Computed values

scandium silicide (Sc₅Si₃) in P6₃/mcm, Zr replacing Sc (8-fold site), sublattice concentration 1/30 by HISS -> electronic density of states near the Fermi level (within about 0.4 eV) 0.412 states/eV per atom
CoGa2Al6 in P31m, neutral Al-on-Ga antisite, 54-atom cell by vdW-DF2 -> electronic density of states near the Fermi level (within about 0.4 eV) 0.390 states/eV per atom
Ga₄Al₂N₅P in R3, O replacing N (site 3 of 3), sublattice concentration 1/10 by MS-B86bl (remark: doubtful: it includes the strain energy of another functional's geometry) -> substitutional energy -0.9 eV
Hf-Co-Ga compound HfCo₂Ga₅ in I4/mmm, (100) slab, 5.9 Å slab by r²SCAN -> mean nearest-neighbour (NN) spacing 2.483 Å, film thickness t from the outermost nuclear positions 4.315 Å, shortest interatomic distance 2.346 Å
ScGe2TaO8 in I-4, Nb substituting for Ta, 1 in 4 by SOGGA (remark: doubtful: it includes the strain energy of another functional's geometry) -> substitutional energy 0.6 eV
fluorite-type PtSn2 in Fm-3m by GGA-PBEsol (remark: doubtful) -> electronic density of states near the Fermi level (within about 0.4 eV) 0.425 states/eV per atom
ScAuCuGa in F-43m, Ag substituting for Cu, 1 in 8 by GGA-PBEsol -> electronic density of states near the Fermi level (within about 0.4 eV) 0.361 states/eV per atom
SrCaNCl in R3m by SCAN+rVV10 -> conduction-band effective mass 0.57 m_0
In₃Ga₅P₄As₄ in Cm by HSE -> mean interatomic distance between indium and its 4 nearest neighbouring atoms 2.567 Å, mean interatomic distance between gallium and its 4 nearest neighbouring atoms 2.438 Å
Fe-Co-Pt-Ni compound Fe₄Co₃PtNi₂ in Amm2, (010) slab, 5.4 Å slab by HSE -> magnetic moment per atom 2.1 μ_B/atom
Ti-Ir-In compound Ti₃Ir₄In in P4/mmm, Pb replacing In, sublattice concentration 1/4 by HSE -> substitutional energy 1.3 eV
Ta-Cu-Zn compound TaCu₂Zn₃ in P4/mmm, (110) slab, 8.0 Å slab by HSE -> E_vac − E_F 4.3 eV
strontium rhodium tin arsenide (SrRh₆Sn₃As) in P6̄m2, neutral Rh vacancy defect (11-fold site), vs. pure elements, 33 atoms/cell by HSE (remark: doubtful: it includes the strain energy of another functional's geometry) -> defect formation energy 1.8 eV
eta2-AlCu in C2/m, neutral Cu vacancy defect (site 2 of 3), supercell of 30 atoms, under aluminum-rich conditions by r²SCAN -> defect formation energy 0.6 eV
Fe2Al in I41/amd, (110) surface, 6.3 Å film by r²SCAN -> electronic density of states near the Fermi level (within about 0.2 eV) 0.564 states/eV per atom, near-E_F spin polarization -32.98 %, highest spin magnetic moment among all atomic sites 2.962 Bohr magnetons
calcium platinum germanide (CaPtGe) in P6̄2m, (101̄0) slab, 12.1 Å slab by HSE (remark: doubtful: it includes the strain energy of another functional's geometry) -> surface energy γ 1.0 J m-2
Ir-Pt compound IrPt in P4/nmm, (100) slab, 6.8 Å slab by HISS+SOC -> electronic density of states near the Fermi level (within about 0.2 eV) 0.749 states/eV per atom
Ni-Cu compound Ni₃Cu₄ in C2/m by r²SCAN -> computed band-gap energy 0.0 eV
Fe3Pt2Ni7 in P4/mmm by BEEF-vdW -> electronic density of states near the Fermi level (within about 0.4 eV) 0.909 states/eV per atom, near-E_F spin polarization -60.46 %, highest spin magnetic moment among all atomic sites 3.013 Bohr magnetons
rock-salt BaPo, Sr replacing Ba, sublattice concentration 1/16 by M06 -> computed widest gap in the density of states around E_F 2.396 eV, computed gap between the highest occupied and lowest unoccupied levels 2.396 eV
LuSBr in Pmmn, neutral Br-on-S antisite, 24 atoms per supercell by HSE06+D3(BJ) -> computed widest gap in the density of states around E_F 3.618 eV, computed gap between the highest occupied and lowest unoccupied levels 0.000 eV
Hf₂ZrSe₄Te₂ in Cm, 2D form, thickness of 2 layers by r2SCAN+D3(BJ) -> energy of cleavage 0.3 J m-2
Ca-Ir-Ga-Al compound Ca₂Ir₂GaAl in C2/c by SG4 (remark: doubtful: it includes the strain energy of another functional's geometry) -> formation energy per atom -0.5 eV per atom
Pd-In-Sn compound Pd₈InSn₂ in Immm, (001) slab, 18.2 Å slab by N12 -> E_vac − E_F 4.4 eV
V-Ir-Co-Al compound VIrCoAl in F4̄3m by GGA-PBEsol -> K_0 234 GPa
Hf-Ti-Cu compound HfTiCu₃ in P4/nmm, Ta replacing Hf, sublattice concentration 1/8 by OFR2 (remark: doubtful: it includes the strain energy of another functional's geometry) -> substitutional energy 0.8 eV
CrAu6In in P4/mmm, neutral Cr-on-In antisite, 32-atom cell by OFR2 (remark: not the ground state) -> electronic density of states near the Fermi level (within about 0.4 eV) 0.397 states/eV per atom, near-E_F spin polarization 3.57 %, total spin magnetic moment of the cell 21.25 Bohr magnetons, highest spin magnetic moment among all atomic sites 3.865 Bohr magnetons
Mg-Co-Ga compound Mg₂Co₃Ga, (101̄0) slab, thickness t ≈ 8 Å (ordered-cell indices), Fe substitution at the outermost Co sites by r²SCAN -> electronic density of states near the Fermi level (within about 0.2 eV) 0.569 states/eV per atom, near-E_F spin polarization -22.87 %, highest spin magnetic moment among all atomic sites 2.829 Bohr magnetons
ruthenium iridium oxide (Ru₂IrO₆), (0001) slab, thickness ≈ 8 Å, indexed as {111} in the underlying cubic cell, Se substituted for the outermost O by rMS-RPBEl -> electronic density of states near the Fermi level (within about 0.2 eV) 0.403 states/eV per atom, near-E_F spin polarization -97.90 %, highest spin magnetic moment among all atomic sites 1.203 Bohr magnetons
Pt-Cu compound Pt₂Cu₃ in P4₂/m, neutral Pt vacancy defect, supercell of 40 atoms, under copper-rich conditions by MACE-MPA-0 (machine-learned potential) -> defect formation energy 1.0 eV
AlB2 in P-3m1, Nb substituting for Al, 1 in 18 by r²SCAN -> substitutional energy -1.8 eV
Ba4Al in I4/m by HSE -> computed band-gap energy 0.0 eV